Computed values

Formula & Symmetry & Case & Functional & Remark & Result & lab value \\
\hline
GeSi$_2$C$_2$Sn & P3m1 & (11$\bar{2}$0) surface plane, 5.2 Å slab & DFT-LDA & - & average nearest-neighbour interatomic distance 1.953 Å; vertical distance between the film's topmost and bottommost nuclei 4.797 Å; minimum interatomic distance 1.628 Å & - \\
Sr$_4$Ca$_4$Sn$_3$Ge (strontium calcium tin germanide) & Pm & - & vdW-DF-C09 & - & mean atomic volume 32.7 A^3/atom & - \\
LaYScAlO$_6$ & I$\bar{4}$ & - & MACE-MPA-0+D3(BJ) (machine-learned potential) & - & excess enthalpy over a mechanical mixture of I$\bar{4}$2m LaYAl$_2$O$_6$ and I$\bar{4}$2m LaYSc$_2$O$_6$ -0.571 meV atom⁻¹ & - \\
Al$_2$PAs & P$\bar{4}$m2 & sulfur substituting for arsenic, site fraction 1/8 & GGA-PBEsol & - & calculated largest energy gap near the Fermi level 1.022 eV; calculated energy of the lowest unoccupied state relative to the highest occupied state 0.000 eV & - \\
Au-Ga compound AuGa$_2$ & - & thin film exposing the (111) face, film thickness ~14 Å & GGA-PBE & - & WF 4.28 eV & - \\
GaAlN$_2$ (gallium aluminum nitride) & - & thin film exposing the (110) face, approximately 10 Å thick, {100} in cubic notation & HSE06@PBE & - & VBM depth below vacuum 5.09 eV & - \\
PbMnO$_4$ (lead manganese oxide) & Cmmm & bismuth substituting for manganese, in-plane biaxial strain of -1.2%, (001)-oriented ({001} in the tetragonal setting), 1 of 4 sites doped & GGA-PBE & - & unit-cell edge length a 6.611 Å; b 6.736 Å; lattice parameter c 3.307 Å; average nearest-neighbor distance at the 6-coordinate dopant site 2.192 Å; ΔV/V (per-atom volumes) 3.656 % & - \\
Li-Mg compound LiMg$_7$ & P$\bar{6}$m2 & neutral magnesium antisite on the lithium site, biaxially strained by +0.5% in the (0001) plane, cell of 48 atoms & PBE+D3(BJ) & - & average DOS within approximately ±0.4 eV of the Fermi level 0.389 states/eV per atom & - \\
TiSiO4 & I-4 & - & SevenNet-0 (machine-learned potential) & - & mean atomic volume 20.9 A^3/atom & - \\
W-Mo compound W$_7$Mo & P$\bar{4}$m2 & - & GGA-PBE & - & mean atomic volume 16.3 A^3/atom & - \\
HfSnS$_4$ (hafnium tin sulfide) & C2/m & - & GGA-PBEsol & doubtful & average DOS within approximately ±0.2 eV of the Fermi level 0.091 states/eV per atom & - \\
orthorhombic NiGe & Pnma & - & RPBE & - & average DOS within approximately ±0.2 eV of the Fermi level 0.300 states/eV per atom & - \\
YGa2 & P6/mmm & neutral Ga vacancy, 24-atom cell & GGA-PBEsol & - & average displacement of first-nearest-neighbor atoms away from the defect site -0.254 Å; maximum change in position of a host atom 0.254 Å & - \\
Li$_2$HCl & R$\bar{3}$m & (10$\bar{1}$0) surface plane, 6.7 Å slab & r2SCAN meta-GGA & - & surface energy σ 0.41 J m⁻² & - \\
KSrNbPO$_6$ & F$\bar{4}$3m & neutral strontium monovacancy, 40-atom supercell & GGA-PBEsol & - & average DOS within approximately ±0.4 eV of the Fermi level 0.290 states/eV per atom & - \\
NiO (nickel oxide) & R$\bar{3}$m & iron substituting for nickel, -3% biaxial strain in the (0001) plane, 1/14 doping & GGA-PBE & - & unit-cell edge length a 2.881 Å; lattice parameter c 7.535 Å; average nearest-neighbor distance at the 6-coordinate dopant site 2.092 Å; ΔV/V (per-atom volumes) 0.670 % & - \\
WMoSi$_4$ (tungsten molybdenum silicide) & C2/m & neutral molybdenum monovacancy, 36-atom cell, μ$_i$ = μ$_i$(pure element) & WC & doubtful: it includes the strain energy of another functional's geometry & defect formation energy 3.80 eV & - \\
In$_6$PAs$_4$Sb & Pm & - & r2SCAN meta-GGA & - & unit-cell edge length a 7.535 Å; b 4.348 Å; lattice parameter c 10.66 Å & - \\
delta-GaSe & P6$_3$mc & 2D sheet, 4 monolayers & PBE0@PBE & - & CBM depth below vacuum 3.32 eV & GaSe (phase not stated): electron affinity 3.35 eV \\
SnGeSb$_2$Te$_5$ & Cm & neutral antimony monovacancy (site 1 of 2), 36-atom cell, μ$_i$ = μ$_i$(pure element) & vdW-DF-cx & doubtful: it includes the strain energy of another functional's geometry & defect formation energy 1.30 eV & - \\
Pb2ZrTiO6 & Amm2 & (010) surface, 8.0 Å film & MACE-MPA-0+D3(BJ) (machine-learned potential) & - & surface energy σ 0.95 J m⁻² & - \\
cubic GaP & - & neutral phosphorus monovacancy, 32-atom supercell & PBE+D3(BJ) & doubtful & net spin magnetization integrated over the cell 0.330 μB; maximum local spin moment 0.025 μB & - \\
BiSb$_3$Se$_3$Te$_3$ & Pm & 2D sheet, 2 monolayers & PBE+D3 & doubtful: it includes the strain energy of another functional's geometry & cleavage energy 0.42 J m⁻² & - \\
MoSi2C3 & P3m1 & Sb substituting for Si (site 1 of 2), 12.5% Sb & GGA-PBE & - & unit-cell edge length a 3.140 Å; lattice parameter c 8.224 Å; average nearest-neighbor distance at the 4-coordinate dopant site 2.104 Å; ΔV/V (per-atom volumes) 3.470 % & - \\